## trigonal NiPdCo<sub>4</sub> (No. 156), (11-20) surface plane, 6.3 Å thick film
PET-OMat-S (machine-learned potential) results
specific surface energy: 2.15 J/m²

## tetragonal Ga<sub>5</sub>PtRh<sub>4</sub> (No. 123), (101) surface plane, 8.6 Å thick film
HSEsol results
remark: doubtful: it includes the strain energy of another functional's geometry
specific surface energy: 2.17 J/m²